[DFT-PBEsol] zinc-blende aluminum arsenide (#216), Ge_As defect, net charge -1 e: germanium–aluminum distance for the 4 closest aluminum neighbors = 2.42 Å, Ge–Al bond-stretching force constant (4 nearest Al neighbours) = 7.2 eV/Å²